Task: estimate the r2SCAN result for Sc<sub>5</sub>ZrZn<sub>4</sub> (P4/mmm).
Answer: superconducting temperature at other mu star (0.10) 1.9 K and superconducting temperature at other mu star (0.16) 0.60 K

Task: estimate the PBEsol + SOC result for Sc<sub>2</sub>PtAuGe<sub>2</sub> (P3m1).
Answer: superconducting temperature at other mu star (0.10) 0.00 K and superconducting temperature at other mu star (0.16) 0.00 K

Q: What does r2SCAN give for gamma-CuTi-type TiAg?
A: The superconducting temperature at other mu star (0.10) is 0.00 K and the superconducting temperature at other mu star (0.16) is 0.00 K.